DFT results

| Compound | Case | Method | Remark | Surface energy per unit area (mean of both faces) [J/m2] | ΔE vs. bulk monoclinic (P21/c) [meV per cation] | ΔE above the lowest-energy configuration found for the same film [meV per cation] | Absolute difference in E_vac between the top and bottom surfaces [eV] |
|---|---|---|---|---|---|---|---|
| Pbcn Hf0.5Zr0.5O2 (001) slab in vacuum (4 cation layers) | indexed with a = 5.0 Å, b = 5.7 Å, c = 5.2 Å, alternating Hf/Zr layers, no adsorbates | r2SCAN+rVV10 | not checked against measurements; it may have no barrier to the lower form; only metastable | 1.92 | 976.7 | 9 | 0.00 |